| formula | space group | method | remark | E_f [eV atom⁻¹] |
|---|---|---|---|---|
| Nb6C3N | R3 | hybrid DFT (HSE06) | doubtful: it includes the strain energy of another functional's geometry | -0.80 |
| MgHg3SeTe3 | R3m | hybrid DFT (HSE06) | - | -0.47 |
| Ca3La3Rh3PdPt2 | No. 5 | BEEF-vdW | - | -0.80 |
| In5PBi2Sb2 | R3m | r2SCAN+rVV10+SOC | doubtful: it includes the strain energy of another functional's geometry | -0.11 |